First-principles data

According to Boltzmann equation in r2SCAN+rVV10, CuZnGaTe3 (Cm) has a proportion of κL due to wave-like phonon tunnelling at room temperature (Boltzmann equation, r2SCAN) of 0.53 %, a κL,max/κL,min at room temperature (r2SCAN, BTE) of 1.19, a lowest principal lattice thermal conductivity at room temperature from the phonon Boltzmann equation with r2SCAN force constants of 10.85 W m⁻¹ K⁻¹, a r2SCAN BTE mode-averaged phonon linewidth normalized by frequency at room temperature of 1.08 % and a direction-averaged lattice thermal conductivity κL at room temperature from dispersion-corrected r2SCAN of 11.81 W m⁻¹ K⁻¹. At the B3LYP level, ordered Cd0.75Zn0.25Te (I-42m) shows a net spin moment of 0.00 μB per atom. At the ensemble Monte Carlo (on r2SCAN's valleys corrected by HSE06, with an input set by hand) level, ordered GaSe0.5S0.5 (P-6m2) (bands: hse06, direction: fastest, kelvin: 300, field: 20, length: 50, mass: 0.27) (remark: with an input chosen by hand) shows an electron vd,max of 0.95 10⁷ cm/s, an E-field to attain 90% of max. electron velocity of 72 kV/cm, an electron drift velocity reduction from E_peak to 2E_peak of 16 %, an electron drift velocity vd at E = 20 kV/cm of 0.339 10⁷ cm/s, an average carrier energy for electrons under a 20 kV/cm applied field of 0.043 eV and an average electron transit velocity for the first 50 nm traveled in a 20 kV/cm field of 0.30 10⁷ cm/s. According to DFT (r2SCAN), the cubic perovskite SrVO3(110) surface has a work function φ of 4.12 eV.